Simulation summary

otherwise hydrogen-covered silicon (001)-(2×1) surface, reaction SbCl3(g) → SbCl2* + Cl* (dissociative adsorption) at the two atoms of one dimer (bare Si and bare Si), 2.36 nm² cell; r2SCAN+rVV10 (remark: not checked against measurements); energy of adsorption before reaction, with negative values for bound states: -0.54 eV; product energy referenced to the separated reactants: -2.93 eV
I loss from SiCl₃I* to give SiCl₃* and I* on Si-terminated C49-TiSi₂(021) (a axis shortest, b axis longest); RPBE//rev-vdW-DF2 (remark: the reactant is unbound in this method, so this means little); transition-state energy relative to the adsorbed reactant: 0.41 eV
indium gallium zinc oxide [P2/m, monoclinic], Mn-for-Ga substitution, with its cations ordered, net spin 4 μB at charge 0 and 5 μB at charge -1; DFT-r2SCAN (remark: one charge would lose its carrier to a band; from an extrapolated curve; such values missed their lab check); ΔE_rel at q = -1, initial geometry q = 0: 0.91 eV; Huang–Rhys S of the final charge state -1 after a vertical transition at the geometry of charge state 0: 23
gaseous SiH3SiH, name: silylsilylene; ωB97M-V//ωB97X-D3(BJ); contribution of silicon 3p atomic orbitals to the molecular orbital that loses an electron on vertical ionization: 70 %; contribution of silicon 3s atomic orbitals to the molecular orbital that loses an electron on vertical ionization: 17 %; contribution of hydrogen 1s atomic orbitals to the molecular orbital that loses an electron on vertical ionization: 8 %; ionized-orbital character not attributable to occupied free-atom shells (vertical ionization): 4 %; rms radius of the orbital vacated by ionization without geometry relaxation: 1.9 Å